## BeZnO$_2$(1 0 2) slab (I$\bar{4}$2d), O-terminated, with Zn$_2$Be$_2$O$_2$ beneath, from the bulk band edges
hybrid DFT (HSE06) results
ionization energy: 7.50 eV

## ScSbTe$_3$(1 0 2) slab (Pnma), terminated by Sb (out of SbTe$_3$), with Te, 2 Te (out of SbTe$_3$), Sc and Te beneath, from the bulk band edges
hybrid DFT (HSE06) results
ionization energy: 4.63 eV

## SO$_3$(1 0 $\bar{1}$) slab (P2$_1$/c), O-terminated, with S beneath, from the bulk band edges
r²SCAN+rVV10 results
ionization energy: 9.71 eV

## Sr3Ge2B6O16 (P-1), (001) surface, ending in half a plane of O over GeO, half a plane of O and BO, from the bulk band edges
hybrid DFT (HSE06) results
ionization energy: 11.31 eV